DFT results

r2SCAN+D3(BJ)-ATM run on SnGeSi2O8 [Pm] finished: conduction-band effective mass = 0.36 mₑ
PBEsol run on thenardite (Na2SO4) [Fddd], -1.5% biaxial strain in the (001) plane finished: conduction-band effective mass = 0.52 mₑ
PBE run on AlB2N3 [Cmc21] finished: conduction-band effective mass = 0.88 mₑ
PBEsol run on AlBN2 [Pmc21], +3% axial strain in the [100] direction (remark: doubtful) finished: conduction-band effective mass = 0.54 mₑ
PBEsol run on Cd4MgS6Zn [P3m1], under biaxial strain of +2.4% in the (10-10) plane, other dimensions fixed finished: conduction-band effective mass = 0.14 mₑ
optB88-vdW run on AlCuTe2, two-dimensional structure, uniaxially strained in-plane by +3%, normal to a shortest lattice vector finished: conduction-band effective mass = 0.20 mₑ
GFN1-xTB (tight binding) run on MoS8W3 [Pmm2], under biaxial strain of +1.6% in the (010) plane, other dimensions fixed finished: conduction-band effective mass = 0.72 mₑ
PBEsol run on LaLuO3 [P3m1] (remark: doubtful) finished: conduction-band effective mass = 1.17 mₑ
PBE+D3(BJ) run on Cd6S5Se [P-4m2] finished: conduction-band effective mass = 0.11 mₑ
GLLB-SC run on Cs2Se2Te [Cmc21], +1.6% axial strain in the [010] direction finished: conduction-band effective mass = 0.52 mₑ
LDA run on LaLuAl2O6 [I-42m] finished: conduction-band effective mass = 0.70 mₑ
LDA run on Mo2Se3Te [Imm2], -1.5% isotropic strain within the (010) plane (remark: doubtful) finished: conduction-band effective mass = 0.52 mₑ
r2SCAN+D3(BJ) run on Ga3ScO6 [R32] finished: conduction-band effective mass = 0.31 mₑ
PBE run on InN2Y [R-3m] finished: conduction-band effective mass = 0.17 mₑ
PBEsol run on marcasite-type As2Ru, +1.5% strain along the [010] axis, no transverse cell relaxation finished: conduction-band effective mass = 0.74 mₑ
rev-vdW-DF2 run on CdGeSb2Se5 [P3m1], -0.5% biaxial strain in the (0001) plane (remark: doubtful: the gap is so narrow that the bands may be inverted) finished: conduction-band effective mass = 0.15 mₑ